Calculated properties

ordered Al₁.₅Ga₀.₅S₃ in R3 / MACE-MPA-0 (machine-learned potential) / B0 94 GPa
Ba4MoWCr2O12 in I4/mmm / MACE-MPA-0 (machine-learned potential) (remark: not the ground state) / B0 135 GPa
ordered Sn₀.₆Ge₀.₃Si₀.₁ in R3m / GFN1-xTB (tight binding) / B0 57 GPa
Ba₂AlSbO₆ in P4/mmm / PBEsol / B0 152 GPa
chalcopyrite cadmium tin arsenide / PBEsol / B0 55 GPa
ordered Sc₀.₅Al₀.₅BN₂ in P4̄2m / MACE-MPA-0+D3(BJ) (machine-learned potential) / B0 239 GPa
Ni₂NCl in P4̄m2 / PET-OMat-S (machine-learned potential) / B0 78 GPa
ordered Ba₀.₅Sr₀.₅GeO₃ in P4/mmm / PBE / B0 147 GPa
MoCo2 in Fd-3m / PBEsol / B0 271 GPa
NiZr in Pm-3m / PBEsol / B0 150 GPa
rock-salt vanadium nitride / PBEsol / B0 345 GPa; vs expt.: VN (B1, Fm-3m): bulk modulus = 268 GPa (film on MgO substrate)
ordered Sn₀.₁₈₇₅Si₀.₃₁₂₅Ge₀.₅ in Cm, ordered Cm structure with 50% unlike-atom pairs / PET-OMat-S (machine-learned potential) / B0 59 GPa